We ran DFT-HSE06 on the (11-20) surface of SrSn2Ge2 [P-3m1] (9.6 Å film) (remark: doubtful: it includes the strain energy of another functional's geometry) and found that its surface energy γ is 0.53 J/m^2.
We ran DFT-r2SCAN on a (001)-oriented NbNi3 surface [Pmmn] (d_slab = 13.5 Å) and found that its surface energy γ is 2.62 J/m^2.
When the (11-20) surface of Pd3Ni4 [R3m] (3.9 Å film) is calculated with PET-OMat-S (machine-learned potential), the surface energy γ is 1.78 J/m^2.
When a (10-10)-oriented Pt3Pd2Cu surface [P-3m1] (d_slab = 9.4 Å) is calculated with DFT-PBEsol, the surface energy γ is 2.09 J/m^2.
When a (010)-oriented Ta11Nb surface [Cmmm] (d_slab = 13.9 Å) is calculated with DFT-PBEsol, the surface energy γ is 2.63 J/m^2.
We ran MACE-MPA-0 (machine-learned potential) on a (110)-oriented SrCa2Zn3 surface [P4/mmm] (d_slab = 7.8 Å) and found that its surface energy γ is 0.53 J/m^2.
When a (110)-oriented CsK4H5 surface [C2/m] (d_slab = 11.5 Å) is calculated with DFT-r2SCAN, the surface energy γ is 0.32 J/m^2.
We ran HSE12s on a (11-20)-oriented Sc4PtNi3 surface [R-3m] (d_slab = 11.2 Å) (remark: doubtful: it includes the strain energy of another functional's geometry) and found that its surface energy γ is 1.36 J/m^2.
When a (100)-oriented CaZn3Al surface [I4mm] (d_slab = 8.3 Å) is calculated with DFT-PBEsol, the surface energy γ is 1.05 J/m^2.
We ran r2SCAN+rVV10 on a (0001)-oriented MnFe2Ni2 surface [R-3m] (d_slab = 12.0 Å) and found that its surface energy γ is 2.68 J/m^2.
We ran DFT-PBEsol on a (11-20)-oriented KLi2LuSb2 surface [P-3m1] (d_slab = 6.9 Å) and found that its surface energy γ is 0.56 J/m^2.
We ran DFT-HSE06 on the (010) surface of SrSb2 [P21/m] (8.7 Å film) (remark: doubtful: it includes the strain energy of another functional's geometry) and found that its surface energy γ is 0.49 J/m^2.
We ran DFT-PBEsol on a (10-10)-oriented La3NiSn surface [P63/mmc] (d_slab = 6.4 Å) and found that its surface energy γ is 0.70 J/m^2.
When a (100)-oriented HgZn4STe4 surface [Imm2] (d_slab = 8.5 Å) is calculated with r2SCAN+D3(BJ) (remark: doubtful: it includes the strain energy of another functional's geometry), the surface energy γ is 0.41 J/m^2.
When the (001) surface of HfAg [P4/nmm] (6.5 Å film) is calculated with DFT-r2SCAN, the surface energy γ is 3.04 J/m^2.
When a (001)-oriented orthorhombic NiSi surface [Pnma] (d_slab = 13.8 Å) is calculated with PET-OMat-S (machine-learned potential), the surface energy γ is 1.81 J/m^2.
We ran DFT-r2SCAN on a (010)-oriented SrSnS2 surface [P21/m] (d_slab = 4.1 Å) (remark: doubtful: it includes the strain energy of another functional's geometry) and found that its surface energy γ is 0.43 J/m^2.
When the (001) surface of ScPdIn2 [Cmcm] (14.5 Å film) is calculated with DFT-PBEsol, the surface energy γ is 1.38 J/m^2.
When a (100)-oriented IrNi surface [I41/amd] (d_slab = 7.3 Å) is calculated with PET-OMat-S (machine-learned potential), the surface energy γ is 2.59 J/m^2.
When the (010) surface of Ag2PdF4 [P21/c] (8.7 Å film) is calculated with DFT-HSE06 (remark: doubtful: it includes the strain energy of another functional's geometry), the surface energy γ is 0.22 J/m^2.
We ran r2SCAN+SOC on a (100)-oriented Nb3N surface [Pnma] (d_slab = 8.2 Å) and found that its surface energy γ is 2.41 J/m^2.
When a (100)-oriented InGaPSb surface [Pmm2] (d_slab = 18.9 Å) is calculated with SOGGA (remark: doubtful: it includes the strain energy of another functional's geometry), the surface energy γ is 0.40 J/m^2.
When a (110)-oriented BaZnIn4 surface [Cmcm] (d_slab = 13.5 Å) is calculated with PET-OMAD-S (machine-learned potential), the surface energy γ is 0.51 J/m^2.
When the (010) surface of LiMgCl2Br [P21/m] (7.5 Å film) is calculated with DFT-PBEsol, the surface energy γ is 0.27 J/m^2.